{"formula": "Ni2BaGe", "sg": "R-3m, no. 166", "case": "(11-20) slab, thickness t = 4.1 Å", "xc": "r2SCAN+rVV10", "remark": "doubtful", "average DOS within approximately ±0.2 eV of the Fermi level [states/eV per atom]": 0.447}
{"formula": "Pd8Mg", "sg": "I4/mmm, no. 139", "case": "(100) slab, thickness t = 8.3 Å", "xc": "GGA-PBEsol", "average DOS within approximately ±0.2 eV of the Fermi level [states/eV per atom]": 1.499}
{"formula": "GaPd2La", "sg": "P63/mmc, no. 194", "case": "(10-10) slab, thickness t = 7.6 Å", "xc": "HSE06 hybrid DFT", "remark": "doubtful", "average DOS within approximately ±0.2 eV of the Fermi level [states/eV per atom]": 0.479}
{"formula": "Ga2Nb2Hf", "sg": "P4/mbm, no. 127", "xc": "HISS", "average DOS within approximately ±0.2 eV of the Fermi level [states/eV per atom]": 0.457}
{"formula": "Bi2Ti", "sg": "Fddd, no. 70", "case": "(010) slab, thickness t = 10.1 Å", "xc": "GGA-PBEsol", "average DOS within approximately ±0.2 eV of the Fermi level [states/eV per atom]": 0.844}
{"formula": "NiMg2Si", "sg": "P63/mmc, no. 194", "xc": "MS-PBEl", "average DOS within approximately ±0.2 eV of the Fermi level [states/eV per atom]": 0.339}
{"formula": "RhVSb", "sg": "F-43m, no. 216", "case": "(110) slab, thickness t = 6.4 Å", "xc": "r2SCAN meta-GGA", "average DOS within approximately ±0.2 eV of the Fermi level [states/eV per atom]": 0.510, "degree of spin polarisation around E_F [%]": 24.54, "highest spin magnetic moment among all atomic sites [μ_B]": 1.903}
{"formula": "IrV5", "sg": "Cmmm, no. 65", "case": "(010) slab, thickness t = 12.5 Å", "xc": "HSE06 hybrid DFT", "average DOS within approximately ±0.2 eV of the Fermi level [states/eV per atom]": 0.689}
{"formula": "rock salt ZrN", "xc": "HSE06 hybrid DFT", "average DOS within approximately ±0.2 eV of the Fermi level [states/eV per atom]": 0.286, "average v_F [10⁵ m/s]": 11.74}
{"formula": "SnGaTi4", "sg": "P-6m2, no. 187", "case": "(11-20) slab, thickness t = 4.6 Å", "xc": "rev-vdW-DF2", "average DOS within approximately ±0.2 eV of the Fermi level [states/eV per atom]": 1.613}
{"formula": "Au2Cu", "sg": "P-62m", "case": "(10-10) surface, 6.5 Å film", "xc": "vdW-DF3-opt1", "average DOS within approximately ±0.2 eV of the Fermi level [states/eV per atom]": 0.329}
{"formula": "SnCuNi4", "sg": "C2/m, no. 12", "case": "(100) slab, thickness t = 11.5 Å", "xc": "GGA-PBEsol", "average DOS within approximately ±0.2 eV of the Fermi level [states/eV per atom]": 1.118}